r²SCAN gives La2Pt6P3 in I41/amd a reflectance (450 nm) of 41 %, a reflectance (550 nm) of 43 %, a reflectance (633 nm) of 49 % and a reflectance (650 nm) of 50 %.
r²SCAN predicts that LaRhZnGe2 in I-4m2 has a reflectance (450 nm) of 48 %, a reflectance (550 nm) of 49 %, a reflectance (633 nm) of 50 % and a reflectance (650 nm) of 50 %.